Computed values

When InRu2La4 (P1) is calculated with r2SCAN, the worst-axis ρ0λ is 61.0 ×10⁻¹⁶ Ω m².
We ran r2SCAN on Sn2YLa3 (Ibam) and found that its worst-axis ρ0λ is 45.1 ×10⁻¹⁶ Ω m² and its spin polarization of the current is 50 %.
When BiAu2Ca2 (Cmmm) is calculated with r2SCAN+rVV10, the worst-axis ρ0λ is 36.1 ×10⁻¹⁶ Ω m².
We ran r2SCAN+rVV10 on La2AsTe (P4/mmm) and found that its worst-axis ρ0λ is 22.8 ×10⁻¹⁶ Ω m².
We ran r2SCAN on Au2PdSr (R-3m) and found that its worst-axis ρ0λ is 21.9 ×10⁻¹⁶ Ω m².
When BaLa3Se4 (Cmmm) is calculated with r2SCAN+rVV10, the worst-axis ρ0λ is 20.4 ×10⁻¹⁶ Ω m².
We ran r2SCAN on NbMo2Fe9 (R-3m) and found that its worst-axis ρ0λ is 15.5 ×10⁻¹⁶ Ω m² and its spin polarization of the current is 28 %.
When Ga8RuZr2 (P4/mmm) is calculated with r2SCAN, the worst-axis ρ0λ is 17.7 ×10⁻¹⁶ Ω m².
We ran r2SCAN on AlW4Nb5 (P4/mmm) and found that its worst-axis ρ0λ is 25.5 ×10⁻¹⁶ Ω m².
We ran r2SCAN+rVV10 on CrCoSe4 (P2/m) and found that its worst-axis ρ0λ is 27.5 ×10⁻¹⁶ Ω m² and its spin polarization of the current is 21 %.
We ran r2SCAN on TiTa4Ir5 (P4/mmm) and found that its worst-axis ρ0λ is 12.3 ×10⁻¹⁶ Ω m².
When GaRuLa3 (Pnma) is calculated with r2SCAN, the worst-axis ρ0λ is 64.2 ×10⁻¹⁶ Ω m².
When Ni2MgP (Cmcm) is calculated with r2SCAN, the worst-axis ρ0λ is 13.9 ×10⁻¹⁶ Ω m².
When Ir2YbSr7O12 (R32) is calculated with r2SCAN, the worst-axis ρ0λ is 97.2 ×10⁻¹⁶ Ω m² and the spin polarization of the current is -100 %.
We ran r2SCAN on Al4Au2Sr3 (C2/m) and found that its worst-axis ρ0λ is 46.6 ×10⁻¹⁶ Ω m².
When ZnAu4Ag (C2/m) is calculated with r2SCAN, the worst-axis ρ0λ is 10.1 ×10⁻¹⁶ Ω m².